First-principles data

Task: estimate the PBEsol result for Ac$_{2}$BrNi$_{2}$ (P$\bar{6}$m2, hexagonal).
Answer: resistivity at 300 K 72 μΩ cm

Task: estimate the PBEsol result for CdCs$_{2}$HgPt (Immm, orthorhombic).
Answer: resistivity at 300 K 23 μΩ cm

Q: What does PBEsol give for TcGe (P213)?
A: The resistivity at 300 K is 69 μΩ cm.

Q: What does PBEsol give for Au$_{3}$Cd (Pm$\bar{3}$m, cubic)?
A: The resistivity at 300 K is 6 μΩ cm.

Q: What does r2SCAN give for B$_{3}$BeP$_{3}$V$_{5}$ (P3m1, trigonal)?
A: The resistivity at 300 K is 26 μΩ cm.

Task: estimate the PBEsol result for LiSn$_{2}$Sr (Cmcm, orthorhombic).
Answer: resistivity at 300 K 33 μΩ cm

Q: What does PBEsol give for half-Heusler AuMgSn?
A: The resistivity at 300 K is 7 μΩ cm.

Task: estimate the r2SCAN result for HgInLu (P6$_{3}$mc, hexagonal).
Answer: resistivity at 300 K 25 μΩ cm